Calculated properties

compound, space group, case, theory, remark, result
theta-Al₂O₃, -, "vacant Al site complexed with O-site N, charge +3, spin 1/2, on the Al site with 4 O at a mean 1.77 Å and the O site with 3 Al at a mean 1.83 Å, about Cs symmetry, nucleus: O with 3 Al at 1.78 to 1.86 Å, 3.75 Å from the atom with the most spin", r2SCAN on HSE06 geometries, in a test radical the isotropic part was over 25% off the all-electron value, isotropic ¹⁷O hyperfine coupling a -7.33 MHz; axial ¹⁷O hyperfine coupling b (A∥ = a + 2b) -1.96 MHz
bixbyite In₂O₃, -, "In-site Zn complexed with In-site Si, charge +1, spin 1/2, on the In site with 6 O at a mean 2.19 Å and the In site with 6 O at a mean 2.19 Å, about C1 symmetry, nucleus: O with 3 In at 2.12 to 2.20 Å and 1 O at 2.23 Å, with the most spin", PBEsol on HSE06 geometries, "a lower, rearranged state exists", isotropic ¹⁷O hyperfine coupling a -44.1 MHz; axial ¹⁷O hyperfine coupling b (A∥ = a + 2b) -74.9 MHz; quadrupole coupling eQVzz/h of ¹⁷O -5.52 MHz; net spin on the atom (in its Voronoi cell) 0.487 electrons
β-Ga2O3, C2/m, "C on O's site next to Fe on Ga's site, charge +3, spin 2, on the Ga site with 6 O at a mean 2.00 Å and the O site with 3 Ga at a mean 1.87 Å, about Cs symmetry, nucleus: O with 3 Ga at 1.87 to 2.09 Å and 1 Fe at 2.15 Å, 2.15 Å from the atom with the most spin", PBEsol on HSE06 geometries, -, isotropic ¹⁷O hyperfine coupling a -12.0 MHz; axial ¹⁷O hyperfine coupling b (A∥ = a + 2b) -3.31 MHz; quadrupole coupling eQVzz/h of ¹⁷O 2.99 MHz; net spin on the atom (in its Voronoi cell) 0.083 electrons
alpha-quartz GeO2, P3121, "Al on Ge's site, charge 0, spin 1/2, about C1 symmetry, nucleus: O with 1 Ge at 1.82 Å and 1 Al at 1.87 Å, with the most spin", PBEsol on HSE06 geometries, "HSE06, which gave the structure, may spread the hole too far", isotropic ¹⁷O hyperfine coupling a -19.0 MHz; axial ¹⁷O hyperfine coupling b (A∥ = a + 2b) -79.9 MHz; quadrupole coupling eQVzz/h of ¹⁷O -6.27 MHz; net spin on the atom (in its Voronoi cell) 0.543 electrons
ferroelectric orthorhombic HfO₂, -, "Hf-site Sc, charge 0, spin 1/2, about C1 symmetry, nucleus: O with 3 Hf at 2.03 to 2.21 Å, 2.59 Å from the atom with the most spin", DD-PBE0 on HSE06 geometries, "a lower, rearranged state exists; the electron may be partly the host's own", isotropic ¹⁷O hyperfine coupling a -12.3 MHz; axial ¹⁷O hyperfine coupling b (A∥ = a + 2b) -14.6 MHz; quadrupole coupling eQVzz/h of ¹⁷O 2.08 MHz; net spin on the atom (in its Voronoi cell) 0.084 electrons
monoclinic ZrO₂, No. 14, "vacant O site complexed with Zr-site Mg, charge -1, spin 1/2, on the O site with 3 Zr at a mean 2.09 Å, about C1 symmetry, nucleus: O with 4 Zr at 2.16 to 2.28 Å, 2.23 Å from the atom with the most spin", DFT-HSE06, -, isotropic ¹⁷O hyperfine coupling a -6.97 MHz; axial ¹⁷O hyperfine coupling b (A∥ = a + 2b) -1.49 MHz; quadrupole coupling eQVzz/h of ¹⁷O -0.60 MHz; field-gradient asymmetry η 0.89; net spin on the atom (in its Voronoi cell) 0.011 electrons; net s spin on the atom (in its PAW sphere) 0.001 electrons
anatase TiO₂, No. 141, "Ti-site vanadium, charge +2, spin 1/2, about C1 symmetry, nucleus: O with 1 V at 1.91 Å and 2 Ti at 1.99 to 2.01 Å, 2.64 Å from the atom with the most spin", DD-PBE0 on HSE06 geometries, "a lower, rearranged state exists", isotropic ¹⁷O hyperfine coupling a -8.60 MHz; axial ¹⁷O hyperfine coupling b (A∥ = a + 2b) -7.61 MHz; quadrupole coupling eQVzz/h of ¹⁷O -2.48 MHz; net spin on the atom (in its Voronoi cell) 0.044 electrons
hafnon (HfSiO₄), -, "Hf-site Ti complexed with Si-site B, charge 0, spin 1/2, about Cs symmetry, nucleus: O with 1 Ti at 2.03 Å, 1 B at 2.27 Å and 1 Hf at 2.31 Å, with the most spin", r2SCAN on HSE06 geometries, "a lower, rearranged state exists; in a test radical the isotropic part was over 25% off the all-electron value", isotropic ¹⁷O hyperfine coupling a -96.5 MHz; axial ¹⁷O hyperfine coupling b (A∥ = a + 2b) -129 MHz
cubic Y₂O₃, No. 206, "H interstitial complexed with a vacant Y site, charge -1, spin 1/2, on the Y site with 6 O at a mean 2.28 Å, about C1 symmetry, nucleus: O with 3 Y at 2.15 to 2.19 Å, 3.25 Å from the atom with the most spin, mean of 2 alike", PBEsol on HSE06 geometries, this charge is never the stable one, isotropic ¹⁷O hyperfine coupling a -3.49 MHz; axial ¹⁷O hyperfine coupling b (A∥ = a + 2b) -9.18 MHz; quadrupole coupling eQVzz/h of ¹⁷O -2.03 MHz; net spin on the atom (in its Voronoi cell) 0.063 electrons
ordered Hf₀.₅Zr₀.₅O₂, No. 7, "Hf-site Sr complexed with O-site F, polar orthorhombic phase, Hf and Zr in alternate (001) planes, charge 0, spin 1/2, on the O site with 2 Hf and 1 Zr at a mean 2.11 Å, about C1 symmetry, nucleus: O with 2 Hf at 2.05 to 2.13 Å and 1 Zr at 2.17 Å, 2.71 Å from the atom with the most spin", r2SCAN on HSE06 geometries, this charge is never the stable one; the defect's images may have set the spin's place; in a test radical the isotropic part was over 25% off the all-electron value, isotropic ¹⁷O hyperfine coupling a -7.56 MHz; axial ¹⁷O hyperfine coupling b (A∥ = a + 2b) -7.32 MHz
periclase (MgO), -, "Mg-site Ni, charge -1, spin 1/2, about D2h symmetry, nucleus: O with 5 Mg at 1.98 to 2.08 Å and 1 Ni at 2.26 Å, 2.26 Å from the atom with the most spin, mean of 2 alike", DFT-HSE06, -, isotropic ¹⁷O hyperfine coupling a -3.85 MHz; axial ¹⁷O hyperfine coupling b (A∥ = a + 2b) -1.85 MHz; quadrupole coupling eQVzz/h of ¹⁷O -0.05 MHz; net spin on the atom (in its Voronoi cell) 0.002 electrons; net p spin on the atom (in its PAW sphere) 0.004 electrons
ZrSiO₄, No. 141, "vacant O site complexed with Zr-site La, charge 0, spin 1/2, about Cs symmetry, nucleus: O with 1 Si at 1.61 Å and 2 Zr at 2.22 to 2.26 Å, 1.61 Å from the atom with the most spin", DD-PBE0 on HSE06 geometries, this charge is never the stable one, isotropic ¹⁷O hyperfine coupling a -55.0 MHz; axial ¹⁷O hyperfine coupling b (A∥ = a + 2b) -14.2 MHz; quadrupole coupling eQVzz/h of ¹⁷O 3.47 MHz; net spin on the atom (in its Voronoi cell) 0.088 electrons